Simulation summary

Ag2Cu3NiSn2 (space group Pm), -2.4% biaxial strain in the (001) plane by PBE => electronic density of states near the Fermi level (within about 0.2 eV) 0.335 states/eV per atom, strain energy per atom 6.426 meV/atom, ⟨σ∥⟩ (tension positive) -2.368 GPa
GaLiSSe, free-standing 2D crystal by LDA (remark: doubtful: the cell's symmetry or starting geometry may have kept it from a lower structure) => electronic density of states near the Fermi level (within about 0.2 eV) 1.316 states/eV per atom
hexagonal Ni2Si by revTPSS => electronic density of states near the Fermi level (within about 0.2 eV) 0.551 states/eV per atom
Ga3AlN2As2 (space group P3m1), at 7.5 GPa by r2SCAN+D3(BJ) => electronic density of states near the Fermi level (within about 0.2 eV) 0.113 states/eV per atom